DFT results

Formula	System	Method	Remark	Bulk-referenced EA on the higher-vacuum-level side of the slab [eV]	Electron affinity χ of the lower-E_vac face, referenced to the bulk conduction band minimum [eV]
a free-standing (110) film of 5 cation layers cut from polar orthorhombic (Pmn21) HfO2	indexed on a 3.4 × 5.1 × 3.8 Å cell, with 2 H2O taken up on each face per 47 Å² cell	r2SCAN+rVV10	not checked against measurements; sensitive to the arrangement of H; the k-mesh can miss a band edge	2.57	2.54